Calculated properties

## Sb4O2S2TeSe (space group Cm), -1% uniaxial strain along [010]
rVV10 results
E_strained − E_unstrained: 0.623 meV/atom
longitudinal stress in uniaxial tension (+) or compression (−): -0.798 GPa

## Cd3In2GaP3Se3 (space group Cm), +1.6% biaxial strain in the (010) plane
DFT (PBEsol) results
E_strained − E_unstrained: 4.549 meV/atom
mean biaxial stress (tension positive): 1.766 GPa

## In4BSb5 (space group Imm2), +0.5% biaxial strain in the (001) plane
hybrid DFT (HSE06) results
E_strained − E_unstrained: 0.376 meV/atom
mean biaxial stress (tension positive): 0.385 GPa

## AgTeO (space group P1), -3% biaxial strain in the (001) plane
DFT (PBEsol) results
E_strained − E_unstrained: 4.532 meV/atom
mean biaxial stress (tension positive): -1.212 GPa

## orthorhombic tridymite (SiO2) (space group C2221), -0.5% biaxial strain in the (001) plane
non-SCC DFTB (tight binding) results
E_strained − E_unstrained: 0.158 meV/atom
mean biaxial stress (tension positive): -0.357 GPa

## NaAgCdGeSe4 (space group I-4), +0.5% uniaxial strain along [100]
DFT (r2SCAN) results
E_strained − E_unstrained: 0.052 meV/atom
longitudinal stress in uniaxial tension (+) or compression (−): 0.122 GPa

## ordered Si0.5Sn0.5 (space group P63mc), -0.5% biaxial strain in the (0001) plane
DFT (PBEsol) results
E_strained − E_unstrained: 0.617 meV/atom
mean biaxial stress (tension positive): -0.740 GPa

## ε-Cu3Sn (space group Pmmn), -2.4% biaxial strain in the (010) plane
MACE-MPA-0 (machine-learned potential) results
E_strained − E_unstrained: 7.673 meV/atom
mean biaxial stress (tension positive): -3.462 GPa

## TaRu3Ge2 (tantalum ruthenium germanide) (space group P4/mmm), +0.8% uniaxial strain along [001]
DFT (PBEsol) results
remark: doubtful
E_strained − E_unstrained: 0.641 meV/atom

## Al2CO (space group P-4m2), +4.5% biaxial strain in the (001) plane, other dimensions held
DFT (PBEsol) results
E_strained − E_unstrained: 51.55 meV/atom
mean biaxial stress (tension positive): 15.24 GPa

## ordered Ga0.2In0.8P0.4As0.6 (space group Imm2), +1% biaxial strain in the (001) plane
DFT (r2SCAN) results
E_strained − E_unstrained: 1.456 meV/atom
mean biaxial stress (tension positive): 0.881 GPa

## InAl2NAs2 (space group I-4m2), +2% biaxial strain in the (001) plane
DFT (r2SCAN) results
E_strained − E_unstrained: 6.613 meV/atom
mean biaxial stress (tension positive): 2.779 GPa

## La2GeMoO8 (space group I-4), +1.6% biaxial strain in the (001) plane
DFT (PBEsol) results
E_strained − E_unstrained: 4.741 meV/atom
mean biaxial stress (tension positive): 3.497 GPa

## Li5PS (space group P4/mmm), +0.8% uniaxial strain along [001]
vdW-DF-cx results
E_strained − E_unstrained: 0.129 meV/atom
longitudinal stress in uniaxial tension (+) or compression (−): 0.467 GPa

## Ru2IrNi2Al5 (space group P4mm), +1.5% uniaxial strain along [100]
PET-OMat-S (machine-learned potential) results
E_strained − E_unstrained: 1.746 meV/atom
longitudinal stress in uniaxial tension (+) or compression (−): 2.859 GPa

## ZnTiN2 (zinc titanium nitride) (space group I-42d), +4.5% biaxial strain in the (001) plane, other dimensions held
DFT (r2SCAN) results
E_strained − E_unstrained: 49.05 meV/atom
mean biaxial stress (tension positive): 13.37 GPa

## SrLaAg2Ga2 intermetallic (space group P-3m1), +2.4% uniaxial strain along [11-20], other dimensions held
PET-OMAD-S (machine-learned potential) results
E_strained − E_unstrained: 4.126 meV/atom
longitudinal stress in uniaxial tension (+) or compression (−): 2.195 GPa

## ordered In0.6Ga0.2Al0.2N (space group R3m), +3% biaxial strain in the (10-10) plane
GFN1-xTB (tight binding) results
E_strained − E_unstrained: 11.68 meV/atom
mean biaxial stress (tension positive): 3.994 GPa

## wurtzite BeO (space group P63mc), +2% biaxial strain in the (10-10) plane
PET-MAD-S 1.6 (machine-learned potential) results
E_strained − E_unstrained: 8.557 meV/atom
mean biaxial stress (tension positive): 9.584 GPa

## Zr3Ti3Te4 (space group Amm2), -1% uniaxial strain along [100]
HSE06+D3(BJ) results
E_strained − E_unstrained: 1.719 meV/atom
longitudinal stress in uniaxial tension (+) or compression (−): -2.438 GPa

## LaIrZn intermetallic (space group P-6m2), +1.6% uniaxial strain along [1-100]
PET-MAD-S 1.6 (machine-learned potential) results
E_strained − E_unstrained: -0.937 meV/atom
longitudinal stress in uniaxial tension (+) or compression (−): -0.858 GPa

## PbSi3CGe3 (space group Pmm2), +1.2% biaxial strain in the (100) plane
hybrid DFT (HSE06) results
E_strained − E_unstrained: 3.632 meV/atom
mean biaxial stress (tension positive): 2.345 GPa

## Li2O (lithium oxide) (space group P42/mnm), +3% biaxial strain in the (001) plane, other dimensions held
DFT (PBEsol) results
E_strained − E_unstrained: 6.050 meV/atom
mean biaxial stress (tension positive): 3.929 GPa

## L21 NbRu2Al, +1.6% uniaxial strain along [001], other dimensions held
SevenNet-0 (machine-learned potential) results
E_strained − E_unstrained: 3.201 meV/atom
longitudinal stress in uniaxial tension (+) or compression (−): 4.231 GPa